Simulation summary

According to HSE06, Ba3Sb2O (Pbam) has a theoretical E_g of 0.95 eV.
At the r2SCAN level, La3Ge2Si (Cmcm) shows a bulk modulus B_0 of 68 GPa.
At the r2SCAN level, Al8Cu6LaTlO24 (Pm-3) shows a volume per atom of 9.1 Å³/atom.
At the r2SCAN level, OsRe3ZrY (P63mc) shows an energy relative to the most stable decomposition products of 12 meV atom⁻¹.
At the r2SCAN+rVV10 level, HgAg2SiTe3Se (Cm) shows a volume per atom of 29.3 Å³/atom.
According to r2SCAN, Re2V (I4/mmm) has a shear modulus μ of 163 GPa and an E of 420 GPa.
At the RPA, on RPBE's structures level, the (110) AlTiCu2 surface (Fm-3m) (sites: 1) shows a H adsorption energy (RPA) of -0.63 eV.
At the r2SCAN with spin-orbit coupling, by independent particles and with the shift to G0W0's gap level, CdMgBi2CaI2Br10 (C2) (gap: G0W0, wavelength: 589, thickness: 500) shows a spread of the absorption onset energy E_onset between polarisations (with SOC) of 0.00 eV, an α_SOC(589 nm) of 0 per μm, an upper limit of solar power conversion efficiency (PCE) for a 500 nm film with SOC included of 1.9 %, a high-frequency dielectric constant in the independent-particle approximation with spin-orbit coupling of 4.25 and an Abbe number ν_d with spin-orbit interaction included of 11.4.
At the HSE06 level, ordered Mg0.8Zn0.2O (Immm) shows a magnetization M of 0.00 μB per atom.
According to r2SCAN+rVV10, BaSr3In2O6Cl2 (P-421m) has a density of 5.37 g/cm3, an energy relative to the most stable decomposition products of 19 meV atom⁻¹ and a cohesive energy of 5.02 eV atom⁻¹.
At the r2SCAN, against HSE06's band edges level, Ni_Ti in TiAlInZnN4 (Pc) shows a donor ionization energy ΔE_D from the conduction band edge of 2.68 eV, an acceptor level above the VBM of 1.43 eV and a depth of the deepest Ni level of 1.43 eV.
At the HSE06 level, Ca8Ga12O25(O2) (Amm2) shows a ΔE_f of -2.31 eV atom⁻¹.